First-principles data

## reaction RhCp(CO)* → Rh(Cp)* + CO* on Rh(111)
rev-vdW-DF2 results
length of the breaking Rh-C bond in the transition state: 2.68 Å
imaginary frequency of the transition state (magnitude, rigid slab): 59 cm-1
total net Bader charge of the adsorbed species in the TS geometry: 0.12 e
ZPE correction to the forward barrier: 0.07 eV